A Zn atom (neighbours O at 1.95, 2.01, 2.06, 2.09 and 2.30 Å; nearest metal Zn at 2.81 Å; 7.2 Å from the defect) at an O vacancy holding one H (charge 0; as H on metal; the missing O was bonded to 4 Zn; nearest metals Zn at 1.7 Å, Zn at 2.0 Å, Zn at 2.3 Å, Zn at 2.7 Å and Zn at 3.2 Å) in amorphous Ga-Zn-O with Ga:Zn = 1:2 was studied in LAK on r2SCAN geometries (remark: a learned potential made the glass; it may ionize in a larger cell; this form is never the stable one in HSE06), where its net s spin on the atom (in its PAW sphere) equals 0.003 electrons, its net p spin on the atom (in its PAW sphere) equals 0.002 electrons and its net d spin on the atom (in its PAW sphere) equals 0.001 electrons. Within r²SCAN, an In atom (neighbours O at 2.08, 2.12, 2.16, 2.17, 2.27 and 2.58 Å; nearest metal Ga at 2.99 Å; 4.58 Å from the defect) at an O vacancy holding one H (charge 0; as H on metal; the missing O was bonded to 1 In, 1 Ga and 1 Zn; nearest metals Zn at 1.8 Å, In at 2.4 Å, Ga at 2.8 Å, In at 3.2 Å and Zn at 3.4 Å) in low-density a-InGaZnO4 (ρ = 5.53 g/cm³) (remark: a learned potential made the glass; it may ionize in a larger cell; this form is never the stable one in HSE06) is found to have a net s spin on the atom (in its PAW sphere) of 0.003 electrons, a net p spin on the atom (in its PAW sphere) of 0.000 electrons and a net d spin on the atom (in its PAW sphere) of 0.000 electrons. Within r²SCAN, a Zn atom (neighbours O at 1.86, 1.90 and 2.01 Å; nearest metal Zn at 2.76 Å; 1.89 Å from the defect) at an O vacancy (charge +1; the missing O was bonded to 1 In and 3 Zn; nearest metals Zn at 1.7 Å, Zn at 1.7 Å, Zn at 1.9 Å, In at 2.4 Å and Ga at 3.6 Å) in amorphous In-Ga-Zn oxide (In:Ga:Zn = 1:1:4) (remark: a learned potential made the glass; this form is never the stable one in HSE06) is found to have a net s spin on the atom (in its PAW sphere) of 0.006 electrons, a net p spin on the atom (in its PAW sphere) of 0.025 electrons and a net d spin on the atom (in its PAW sphere) of 0.031 electrons. A Ga atom (neighbours O at 1.81, 1.86 and 1.87 Å; H at 1.69 Å; nearest metal Ga at 2.84 Å; 1.69 Å from the defect) at an O vacancy holding one H (charge 0; as H on metal; the missing O was bonded to 2 Ga and 1 Zn; nearest metals Ga at 1.7 Å, Ga at 1.8 Å, Zn at 2.0 Å, Ga at 3.5 Å and Zn at 3.6 Å) in amorphous In-Ga-Zn oxide (In:Ga:Zn = 1:3:2) was studied in HSE06 on r2SCAN geometries (remark: a learned potential made the glass; this form is never the stable one in HSE06), where its net s spin on the atom (in its PAW sphere) equals -0.004 electrons, its net p spin on the atom (in its PAW sphere) equals 0.007 electrons and its net d spin on the atom (in its PAW sphere) equals 0.017 electrons. A Ga atom (neighbours O at 1.89, 1.93, 1.96, 1.96 and 2.00 Å; nearest metal Ga at 2.89 Å; 5.22 Å from the defect) at an O vacancy holding two H (charge +1; as one H on metal and a hydroxyl; the missing O was bonded to 3 Ga; nearest metals Ga at 2.0 Å, Ga at 2.2 Å, Ga at 2.6 Å, Ga at 2.7 Å and Ga at 2.9 Å) in glassy Ga2O3 was studied in r²SCAN (remark: a learned potential made the glass; this form is never the stable one in HSE06), where its net s spin on the atom (in its PAW sphere) equals 0.004 electrons, its net p spin on the atom (in its PAW sphere) equals 0.004 electrons and its net d spin on the atom (in its PAW sphere) equals 0.002 electrons. An O atom (neighbours Zn at 1.99 Å (which has 4 O), In at 2.10 Å (4 O), In at 2.13 Å (6 O), In at 2.54 Å (7 O); 3.53 Å from the defect) at an O vacancy (charge +1; the missing O was bonded to 3 In and 1 Ga; nearest metals In at 2.0 Å, In at 2.2 Å, In at 2.3 Å, Ga at 2.9 Å and Zn at 3.2 Å) in amorphous indium gallium zinc oxide with an atomic ratio of In:Ga:Zn = 3:1:2 was studied in r²SCAN (remark: a learned potential made the glass; this form is never the stable one in HSE06), where its net s spin on the atom (in its PAW sphere) equals 0.005 electrons and its net p spin on the atom (in its PAW sphere) equals 0.076 electrons. An O atom (neighbours Ga at 1.88 Å (which has 4 O), Zn at 1.91 Å (3 O), Zn at 1.99 Å (5 O); 3.06 Å from the defect) at an O vacancy (charge +1; the missing O was bonded to 1 In, 1 Ga and 1 Zn; nearest metals In at 1.9 Å, Zn at 2.0 Å, Ga at 2.6 Å, Ga at 3.7 Å and Ga at 3.9 Å) in amorphous In-Ga-Zn oxide (In:Ga:Zn = 1:2:1) was studied in HSE06 on r2SCAN geometries (remark: a learned potential made the glass; this form is never the stable one in HSE06), where its net s spin on the atom (in its PAW sphere) equals 0.008 electrons and its net p spin on the atom (in its PAW sphere) equals 0.100 electrons. An In atom (neighbours O at 2.09, 2.11, 2.16, 2.17 and 2.24 Å; nearest metal In at 3.06 Å; 2.25 Å from the defect) at an O vacancy (charge +1; the missing O was bonded to 4 In; nearest metals In at 2.0 Å, In at 2.3 Å, In at 2.4 Å, In at 2.8 Å and In at 4.0 Å) in glassy In2O3 was studied in HSE06 on r2SCAN geometries (remark: a learned potential made the glass; it may ionize in a larger cell; this form is never the stable one in HSE06), where its net s spin on the atom (in its PAW sphere) equals 0.012 electrons, its net p spin on the atom (in its PAW sphere) equals 0.015 electrons and its net d spin on the atom (in its PAW sphere) equals 0.010 electrons. An O atom (neighbours Zn at 1.97 Å (which has 4 O), Zn at 2.03 Å (4 O), Zn at 2.15 Å (4 O), In at 2.19 Å (4 O); 3.52 Å from the defect) at an O vacancy (charge +1; the missing O was bonded to 2 In and 1 Zn; nearest metals Zn at 1.8 Å, In at 2.2 Å, In at 2.3 Å, Zn at 3.2 Å and Zn at 3.3 Å) in amorphous In-Zn oxide (In:Zn = 1:3) was studied in LAK on r2SCAN geometries (remark: a learned potential made the glass; it may ionize in a larger cell; this form is never the stable one in HSE06), where its net s spin on the atom (in its PAW sphere) equals 0.005 electrons and its net p spin on the atom (in its PAW sphere) equals 0.058 electrons. Within HSE06 on r2SCAN geometries, a Ga atom (neighbours O at 1.86, 1.95, 2.04 and 2.20 Å; nearest metal In at 2.90 Å; 1.87 Å from the defect) with the most spin in its sphere at an O vacancy holding one H (charge 0; as H on metal; the missing O was bonded to 2 In and 1 Ga; nearest metals In at 1.8 Å, Ga at 1.9 Å, In at 2.4 Å, Ga at 3.2 Å and Ga at 3.3 Å) in amorphous In-Ga oxide (In:Ga = 1:2) (remark: a learned potential made the glass; it may ionize in a larger cell; this form is never the stable one in HSE06) is found to have a net s spin on the atom (in its PAW sphere) of 0.134 electrons, a net p spin on the atom (in its PAW sphere) of 0.086 electrons and a net d spin on the atom (in its PAW sphere) of 0.005 electrons. Within HSE06 on r2SCAN geometries, an O atom (neighbours Ga at 1.87 Å (which has 3 O), Zn at 1.97 Å (4 O), In at 2.16 Å (5 O), Zn at 2.32 Å (5 O); 3.04 Å from the defect) at an O vacancy (charge +1; the missing O was bonded to 2 Ga and 1 Zn; nearest metals Ga at 1.6 Å, Ga at 2.0 Å, Zn at 2.3 Å, Zn at 3.5 Å and Ga at 3.6 Å) in amorphous indium gallium zinc oxide with an atomic ratio of In:Ga:Zn = 1:1:2 (remark: a learned potential made the glass; this form is never the stable one in HSE06) is found to have a net s spin on the atom (in its PAW sphere) of 0.005 electrons and a net p spin on the atom (in its PAW sphere) of 0.065 electrons. An O atom (neighbours Zn at 1.89 Å (which has 4 O), In at 2.03 Å (4 O), In at 2.06 Å (6 O); 3.86 Å from the defect) at an O vacancy (charge +1; the missing O was bonded to 1 In, 1 Ga and 1 Zn; nearest metals In at 2.1 Å, Ga at 2.2 Å, Zn at 2.4 Å, Zn at 3.2 Å and Ga at 3.2 Å) in amorphous indium gallium zinc oxide with an atomic ratio of In:Ga:Zn = 1:3:6 was studied in HSE06 on r2SCAN geometries (remark: a learned potential made the glass; it may ionize in a larger cell; this form is never the stable one in HSE06), where its net s spin on the atom (in its PAW sphere) equals 0.004 electrons and its net p spin on the atom (in its PAW sphere) equals 0.039 electrons. A Zn atom (neighbours O at 1.88, 1.97 and 2.03 Å; nearest metal Ga at 2.74 Å; 1.54 Å from the defect) at an O vacancy (charge +1; the missing O was bonded to 2 Ga and 1 Zn; nearest metals Zn at 1.5 Å, Ga at 1.8 Å, Ga at 3.0 Å, Ga at 3.1 Å and Ga at 3.3 Å) in amorphous Ga-Zn-O with Ga:Zn = 1:1 was studied in r²SCAN (remark: a learned potential made the glass; this form is never the stable one in HSE06), where its net s spin on the atom (in its PAW sphere) equals 0.037 electrons, its net p spin on the atom (in its PAW sphere) equals 0.038 electrons and its net d spin on the atom (in its PAW sphere) equals 0.013 electrons. A Ga atom (neighbours O at 1.89, 1.89 and 1.89 Å; nearest metal Ga at 3.03 Å; 2.33 Å from the defect) with the most spin in its sphere at an O vacancy holding one H (charge 0; as H on metal; the missing O was bonded to 3 Ga; nearest metals Ga at 1.6 Å, Ga at 1.9 Å, Ga at 2.3 Å, Ga at 3.4 Å and Ga at 3.6 Å) in amorphous In-Ga-O with In:Ga = 1:5 was studied in LAK on r2SCAN geometries (remark: a learned potential made the glass; this form is never the stable one in HSE06), where its net s spin on the atom (in its PAW sphere) equals 0.165 electrons, its net p spin on the atom (in its PAW sphere) equals 0.125 electrons and its net d spin on the atom (in its PAW sphere) equals 0.001 electrons. An O atom (neighbours Ga at 1.81 Å (which has 4 O), Zn at 1.90 Å (4 O), Zn at 1.95 Å (3 O); 2.83 Å from the defect) at an O vacancy (charge +1; the missing O was bonded to 1 Ga and 3 Zn; nearest metals Zn at 1.4 Å, Zn at 2.1 Å, Zn at 2.2 Å, Ga at 2.3 Å and Zn at 3.4 Å) in amorphous Ga-Zn oxide (Ga:Zn = 1:5) was studied in r²SCAN (remark: a learned potential made the glass; this form is never the stable one in HSE06), where its net s spin on the atom (in its PAW sphere) equals 0.004 electrons and its net p spin on the atom (in its PAW sphere) equals 0.042 electrons. Within r²SCAN, an H atom (neighbours In at 1.93 Å (which has 5 O), In at 2.00 Å (5 O); nearest O at 2.54 and 2.59 Å) at an O vacancy holding one H (charge 0; as H on metal; the missing O was bonded to 3 In and 1 Zn; nearest metals In at 2.0 Å, In at 2.1 Å, Zn at 2.4 Å, Zn at 3.2 Å and Zn at 3.2 Å) in amorphous indium gallium zinc oxide with an atomic ratio of In:Ga:Zn = 2:1:3 (remark: a learned potential made the glass; it may ionize in a larger cell; this form is never the stable one in HSE06) is found to have a net s spin on the atom (in its PAW sphere) of 0.004 electrons. Within LAK on r2SCAN geometries, an In atom (neighbours O at 2.05, 2.06, 2.07 and 2.08 Å; nearest metal Ga at 3.31 Å; 4.29 Å from the defect) at an O vacancy (charge +1; the missing O was bonded to 3 In; nearest metals In at 2.1 Å, In at 2.4 Å, In at 3.2 Å, In at 3.3 Å and Ga at 3.5 Å) in amorphous indium gallium zinc oxide with an atomic ratio of In:Ga:Zn = 3:2:1 (remark: a learned potential made the glass; it may ionize in a larger cell; this form is never the stable one in HSE06) is found to have a net s spin on the atom (in its PAW sphere) of 0.010 electrons, a net p spin on the atom (in its PAW sphere) of 0.002 electrons and a net d spin on the atom (in its PAW sphere) of 0.000 electrons. Within HSE06 on r2SCAN geometries, an O atom (neighbours In at 2.12 Å (which has 4 O), In at 2.19 Å (5 O), In at 2.27 Å (7 O), In at 2.28 Å (5 O); 2.64 Å from the defect) at an O vacancy (charge +1; the missing O was bonded to 2 In and 1 Ga; nearest metals Ga at 2.0 Å, In at 2.1 Å, In at 2.2 Å, Ga at 3.7 Å and In at 3.7 Å) in amorphous In-Ga-O with In:Ga = 1:1 (remark: a learned potential made the glass; this form is never the stable one in HSE06) is found to have a net s spin on the atom (in its PAW sphere) of 0.009 electrons and a net p spin on the atom (in its PAW sphere) of 0.061 electrons. Within HSE06 on r2SCAN geometries, a Zn atom (neighbours O at 1.95, 1.97, 2.05 and 2.09 Å; nearest metal Ga at 3.21 Å; 3.27 Å from the defect) at an O vacancy (charge +1; the missing O was bonded to 3 Ga; nearest metals Ga at 1.8 Å, Ga at 2.4 Å, Ga at 2.8 Å, Ga at 2.9 Å and Ga at 3.1 Å) in amorphous indium gallium zinc oxide with an atomic ratio of In:Ga:Zn = 1:4:1 (remark: a learned potential made the glass; this form is never the stable one in HSE06) is found to have a net s spin on the atom (in its PAW sphere) of 0.001 electrons, a net p spin on the atom (in its PAW sphere) of 0.001 electrons and a net d spin on the atom (in its PAW sphere) of 0.004 electrons. Within r²SCAN, a Zn atom (neighbours O at 1.88, 1.93, 1.98 and 2.07 Å; nearest metal Zn at 2.74 Å; 4.34 Å from the defect) at interstitial H (charge 0; as H on metal; nearest metals Zn at 1.7 Å, Zn at 2.0 Å, Zn at 2.5 Å, In at 2.6 Å and Zn at 3.0 Å) in amorphous In-Ga-Zn oxide (In:Ga:Zn = 5:1:6) (remark: a learned potential made the glass; the structure isn't a minimum in HSE06; this form is never the stable one in HSE06) is found to have a net s spin on the atom (in its PAW sphere) of -0.002 electrons, a net p spin on the atom (in its PAW sphere) of 0.004 electrons and a net d spin on the atom (in its PAW sphere) of 0.017 electrons. Within HSE06 on r2SCAN geometries, an In atom (neighbours O at 2.08, 2.14, 2.14, 2.18 and 2.24 Å; nearest metal Zn at 2.93 Å; 7.38 Å from the defect) at an O vacancy (charge +1; the missing O was bonded to 1 In and 3 Zn; nearest metals In at 2.2 Å, Zn at 2.4 Å, Zn at 2.5 Å, Zn at 2.6 Å and Zn at 3.3 Å) in amorphous In-Zn-O with In:Zn = 1:2 (remark: a learned potential made the glass; the structure isn't a minimum in HSE06; it may ionize in a larger cell; this form is never the stable one in HSE06) is found to have a net s spin on the atom (in its PAW sphere) of 0.000 electrons, a net p spin on the atom (in its PAW sphere) of 0.000 electrons and a net d spin on the atom (in its PAW sphere) of 0.000 electrons. Within HSE06 on r2SCAN geometries, an In atom (neighbours O at 2.12, 2.13, 2.15, 2.19 and 2.37 Å; nearest metal In at 3.38 Å; 2.23 Å from the defect) at an O vacancy (charge +1; the missing O was bonded to 3 In; nearest metals In at 1.7 Å, In at 2.2 Å, In at 2.3 Å, In at 3.2 Å and In at 3.6 Å) in amorphous indium gallium zinc oxide with an atomic ratio of In:Ga:Zn = 10:1:1 (remark: a learned potential made the glass; this form is never the stable one in HSE06) is found to have a net s spin on the atom (in its PAW sphere) of 0.009 electrons, a net p spin on the atom (in its PAW sphere) of 0.010 electrons and a net d spin on the atom (in its PAW sphere) of 0.007 electrons. An In atom (neighbours O at 2.11, 2.19, 2.20, 2.20, 2.21 and 2.62 Å; nearest metal Zn at 3.09 Å; 4.89 Å from the defect) at an O vacancy (charge +1; the missing O was bonded to 2 In and 2 Zn; nearest metals In at 2.3 Å, In at 2.3 Å, Zn at 2.7 Å, Zn at 3.1 Å and In at 3.7 Å) in amorphous indium gallium zinc oxide with an atomic ratio of In:Ga:Zn = 2:1:2 was studied in LAK on r2SCAN geometries (remark: a learned potential made the glass; it may ionize in a larger cell; this form is never the stable one in HSE06), where its net s spin on the atom (in its PAW sphere) equals 0.009 electrons, its net p spin on the atom (in its PAW sphere) equals 0.002 electrons and its net d spin on the atom (in its PAW sphere) equals 0.000 electrons. Within r²SCAN, an In atom (neighbours O at 2.06, 2.19, 2.21 and 2.28 Å; nearest metal Zn at 2.79 Å; 1.96 Å from the defect) with the most spin in its sphere at an O vacancy (charge +1; the missing O was bonded to 2 In and 2 Zn; nearest metals In at 2.0 Å, Zn at 2.1 Å, In at 2.5 Å, Zn at 2.6 Å and Zn at 3.4 Å) in amorphous In-Zn-O with In:Zn = 1:5 (remark: a learned potential made the glass; it may ionize in a larger cell; this form is never the stable one in HSE06) is found to have a net s spin on the atom (in its PAW sphere) of 0.122 electrons, a net p spin on the atom (in its PAW sphere) of 0.070 electrons and a net d spin on the atom (in its PAW sphere) of 0.002 electrons.